- CaLa3Bi4 (Pm-3m): PBEsol density of states within about 0.4 eV of the Fermi level 0.707 states/eV per atom
- V2MnOs (P4/mmm): MS-PBEl density of states within about 0.4 eV of the Fermi level 0.837 states/eV per atom
- Zn (R-3m), Cd_Zn defect (site 1 of 2), Cd doping level: 16.7%: r2SCAN+SOC density of states within about 0.4 eV of the Fermi level 0.250 states/eV per atom
- Y5Si3 (P63/mcm): optB88-vdW density of states within about 0.4 eV of the Fermi level 0.655 states/eV per atom
- Ti5ZnGa2 (C2/m), Hg_Zn defect, substitution level 1/4: HSE06 density of states within about 0.4 eV of the Fermi level 0.649 states/eV per atom
- CaZn4Al2 (I4/mmm), Tl_Al defect, substitution level 1/8: r2SCAN density of states within about 0.4 eV of the Fermi level 0.356 states/eV per atom
- CoPt3 (Pm-3m), Ga_Pt defect, substitution level 1/24: r2SCAN density of states within about 0.4 eV of the Fermi level 0.732 states/eV per atom, spin polarisation near the Fermi level -21.82 %, largest spin moment on one atom 2.286 μB
- cubic Laves phase YbIr2: r2SCAN+rVV10 density of states within about 0.4 eV of the Fermi level 0.805 states/eV per atom